Computed values

formula & space group & case & method & remark & result & experiment \\
\hline
GaNiCoTa & F-43m, no. 216 & using the TaCoNiAl cell parameters & HSE06 & - & theoretical band-gap energy 0.00 eV & - \\
ZrCdN2 & I4_1/amd, no. 141 & - & mBEEF & - & average volume per atom 13.0 Å³/atom & - \\
Ag2ZnSnS4 & I-42m & at 4.5 GPa & r2SCAN & - & average volume per atom 21.5 Å³/atom & - \\
ε-SnCu3 & Pmmn, no. 59 & - & MS-PBEl & doubtful: it includes the strain energy of another functional's geometry & ΔE_f -0.03 eV per atom & formation enthalpy = -32.8 kJ/mol, or -0.085 eV/atom (orthorhombic Cu3Ti type) \\